Simulation summary

- γ-InSe:As (R3m) with 6.25% of Se replaced by As (1.1 × 10^21 cm^-3), bulk, supercell with neutral dopants, site next to 3 In in the lower (−z) half-layer, fixed undoped r2SCAN+rVV10 lattice, Wyckoff site symmetry 3m, spin-orbit coupling omitted: TASK on r²SCAN+rVV10 geometries (remark: not checked against measurements; another form is close in energy, and other methods may prefer it) spectral weight of the unfolded band at the Fermi surface 58 %, arsenic admixture in the band at the Fermi energy 22 %, band weight on replaced host atom (undoped, at FS) 4.5 %
- near-interface V_Al in a pseudomorphic Al0.5Ga0.5N/GaN(0001) heterostructure, 6.0 Å into Al0.5Ga0.5N from interface 2, N-face GaN (000-1) / Al0.5Ga0.5N, 4-fold N coordination: HSE (remark: one site in one model; a metastable level; a broken-symmetry spin state; this method missed its lab check) position of the vertical +1 → 0 level above the top of the valence band of GaN 0.88 eV, Franck-Condon shift in the final state of the +1 → 0 charge transition 0.37 eV, position of the vertical 0 → +1 level above the top of the valence band of GaN 0.14 eV, Franck-Condon shift in the final state of the 0 → +1 charge transition 0.37 eV, mass-weighted displacement ΔQ between charge states +1 and 0 1.4 amu^½ Å